Task: estimate the DFT (r2SCAN) result for monoclinic Y2Cu3Ga2 in C2/m, no. 12.
Answer: elastic constant (C44) 52.9 GPa, elastic constant (C55) 28.0 GPa, elastic constant (C66) 48.1 GPa, elastic constant (C15) -0.4 GPa, elastic constant (C25) -19.2 GPa and elastic constant (C35) 1.5 GPa

Q: What does DFT (r2SCAN) give for barite-type europous sulfate?
A: The mean Bader charge (Eu) is 1.71 e, the mean Bader charge (S) is 4.08 e and the mean Bader charge (O) is -1.45 e.

Q: What does r2SCAN+rVV10 give for SrLaAuSeS2 in Cmcm?
A: The volume is 26 Å³ per atom.

Task: estimate the DFT (r2SCAN) result for CuAu3Al2 in Imma.
Answer: field gradient Vzz (Cu) 0.54 ×10²¹ V/m², field gradient's asymmetry (Cu) 0.30, quadrupole coupling size (Cu) 2.86 MHz and highest NQR line (Cu) 1.45 MHz

Q: What does r2SCAN+rVV10 give for rhombohedral YPuTe2 in R-3m, no. 166?
A: The formation energy is -1.5 eV per atom.

Q: What does DFT (r2SCAN) give for monoclinic SmNpN2Te in P2_1/m, no. 11?
A: The volume is 21 Å³ per atom.

Q: What does DFT (r2SCAN) give for V4InC2S in P-6m2?
A: The nearest neighbours (V–C) is 2.01 Å, the nearest neighbours (V–S) is 2.40 Å and the nearest neighbours (V–In) is 2.92 Å.

Q: What does DFT (r2SCAN) give for VMnPd2 in P4/mmm?
A: The interband ε2 (3 eV) is 16 and the interband ε2 (5 eV) is 7.2.